Simulation summary

- amorphous In-Ga-Zn oxide (In:Ga:Zn = 1:4:1), O atom (bonded to 3 Ga at 1.83 to 1.97 Å), defect-free, quenched sample 6: r2SCAN with semicore states (remark: such values missed their lab check; a learned potential made the glass) ¹⁷O quadrupolar coupling constant C_Q 5.84 MHz
- amorphous Ga-Zn oxide (Ga:Zn = 2:1), Ga atom (bonded to 4 O; 3.81 Å from the defect) at an O vacancy holding one H (charge +1; as H on metal; the missing O was bonded to 2 Ga and 1 Zn; nearest metals Ga at 2.1 Å, Zn at 2.4 Å, Ga at 2.5 Å, Ga at 2.6 Å and Zn at 3.2 Å): LAK on r2SCAN geometries (remark: such values missed their lab check; a learned potential made the glass) ⁷¹Ga C_Q 28.3 MHz
- bare (110) facet of InAs, etch step (*As)2(*AsBr)InBr → the surface without it + InBr(g) (InBr leaving; once the site has reacted with 1 Br2), 1.57 nm² cell: rev-vdW-DF2//r2SCAN+rVV10 (remark: not checked against measurements) reaction energy to the separated products 1.80 eV
- Ni(CO)4 adsorbed on Ni/Si-terminated NiSi(111) precovered with 2.6 N(CH3)2 per nm², 1.16 nm² cell: RPBE//rev-vdW-DF2 (remark: the same calculation in rev-vdW-DF2 missed its lab check on clean surfaces; an adsorbed state may be short-lived; it binds differently on the clean surface) change in adsorbate binding energy from the clean surface (positive = weakened, negative = strengthened) -0.28 eV
- molybdenum mononitride in Pnma, Br trapped at a vacancy of Mo, Br next to 5 Mo and 6 N, host N displaced off the lattice sites, including the vacancy's formation, Br taken from Br2 gas, removed Mo referred to the pure element: PBEsol on rescaled r2SCAN geometries (remark: not checked against measurements; the defect's cell may have distorted, which slightly raises its energy; the small cell strains the trapped impurity, raising its energy) solution energy E_sol excluding zero-point energy 6.70 eV, energy of solution corrected for zero-point vibrations using r2SCAN frequencies 6.73 eV
- barium fluoride in Fm3̄m, fluorite-type structure, in shear on (111) along [11-2], other stresses relaxed: r2SCAN meta-GGA (remark: past the first instability in r2SCAN) normal strain ε_n across the shear plane at γ = 28% 1.3 %, normal strain ε_n across the shear plane at γ = 31.5% 2.1 %, normal strain ε_n across the shear plane at γ = 35% 3.9 %
- HCOOH* → CHOH* + O* on Ru(0001) at a DMBD precoverage of 1.3 nm⁻², 1.59 nm² cell, dmbd: 2,3-dimethylbutadiene: optB88-vdW//rev-vdW-DF2 (remark: not checked against measurements; an adsorbed state may be short-lived) ΔE of reaction with adsorbates at infinite separation -0.65 eV
- β-gallia, Fe-F pair (Fe_Ga–F_O), charge +1, spin 5/2, on the O site with 3 Ga at a mean 1.91 Å and the Ga site with 6 O at a mean 2.00 Å, about C1 symmetry, nucleus: Ga with 4 O at 1.83 to 1.86 Å, 3.35 Å from the atom with the most spin: PBEsol on HSE06 geometries ⁶⁹Ga quadrupolar coupling constant C_Q 15.1 MHz, Voronoi spin population of the atom 0.011 electrons
- HCOOH on unpassivated In₀.₅Ga₀.₅As(110), coverage 0.69 per nm², intact: r2SCAN+rVV10 (remark: the alloy is an ordered stand-in) surface preparation energy (distortion to the adsorption geometry) 0.12 eV, deformation energy of the adsorbate 0.12 eV, adsorbate-surface interaction energy E_int at the adsorbed geometry -1.15 eV, nonlocal correlation contribution to the adsorption energy (dispersion) -0.18 eV, adsorption-induced change in zero-point energy 0.03 eV, highest-frequency harmonic mode of the adsorbate 3095 cm^-1
- uncovered (110) face of molybdenum, band of the C-H stretch of CH3 bonded to C (the lower in wavenumber of 2 such; one mode per cell) at the reacting site before the step Et* + H* → C2H6 (earlier: C2H6 dissociates at a bond to H), 1.1 nm² cell: r2SCAN+rVV10 d_avg of the bonds involved in the stretching mode 1.153 Å, Cartesian harmonic force constant k coupling the two atoms along their bond 16.2 eV/Å²
- amorphous indium magnesium oxide (In:Mg = 5:1 in atomic ratio) with interstitial hydrogen, charge -1, as a hydroxyl whose O is bonded to In at 2.18 Å, In at 2.19 Å, Mg at 2.31 Å, with the next O 1.7 Å from H: r2SCAN meta-GGA (remark: a learned potential made the glass; this method's wavenumbers just missed their lab check) harmonic vibrational frequency of the O-H stretch 3194 cm^-1, O-H bond length 0.989 Å, net atomic charge of H from Bader analysis 0.60 e
- reaction IrCl(CO)₃* + H* → Ir(CO)₃* + HCl* on Al/Ir-terminated IrAl(110) precovered with 7.8 H per nm², 1.02 nm² cell: optB88-vdW//rev-vdW-DF2 (remark: the same calculation in rev-vdW-DF2 missed its lab check on clean surfaces' barriers; the layer rearranges into a higher form than its reference, and a lower one may exist; the clean surface's value is doubtful) transition-state destabilisation relative to the clean surface, both energies referenced to the gas (positive = less stable) 0.42 eV
- Ga-Zn-O in the amorphous phase (Ga:Zn at. ratio 1:5), Ga atom (bonded to 4 O; 2.88 Å from the defect) at an O vacancy holding two H (charge +2; as one H on metal and a hydroxyl; the missing O was bonded to 2 Ga and 1 Zn; nearest metals Ga at 1.7 Å, Zn at 2.0 Å, Ga at 2.9 Å, Zn at 3.0 Å and Ga at 3.3 Å): LAK on r2SCAN geometries (remark: such values missed their lab check; a learned potential made the glass) ⁷¹Ga C_Q -16.2 MHz
- (101̄0) surface of GaN, capped with one OH per top-layer Ga and one H per top-layer N, in which 6.1 OH per nm² have been replaced by F, removal of one surface atom as GaF3(g), 0.99 nm² cell: HSE06//r2SCAN+rVV10 (remark: not checked against measurements; an upper bound) energy of removal at the most favourable site found, using surface ligands where any are needed 6.50 eV
- Pca2₁ HfO₂ with 12.5% Ho on cation sites, compensated by vacancies on 3.12% of O sites, stress-free, one quasi-random Hf28Ho4O62 cell, uniform polarization reversal with the polar and spacer layers swapping roles: HSE06 on r2SCAN+rVV10 geometries (remark: 4f levels left out) calculated energy band gap (at the transition state) 5.54 eV
- 4H-silicon carbide, vacancy-P pair (Va_C–P_C), on the hexagonal site of C and the quasi-cubic site of C, net spin 1 μB at charge +2 and 0 μB at charge +1, in a metastable form at charge +2: HISS + one-dimensional multiphonon theory with HSE06 coupling (remark: from an extrapolated curve; other routes probably dominate; such values missed their lab check badly, and real capture can be far faster) electron capture cross section by direct multiphonon emission at room temperature for the defect in charge state +2 1.9e-23 cm²